DFT results

r2SCAN meta-GGA gives monoclinic Cs2AlP3O10 [#14] a square root of the a-axis mean-square displacement of P at 298 K of 0.096 Å, an rms vibrational amplitude of P in the b direction at 298 K of 0.102 Å, a root-mean-square displacement of phosphorus along the c axis at 298 K of 0.088 Å, a square root of the a-axis mean-square displacement of O at 298 K of 0.127 Å, an rms vibrational amplitude of O in the b direction at 298 K of 0.128 Å and a root-mean-square displacement of oxygen along the c axis at 298 K of 0.114 Å.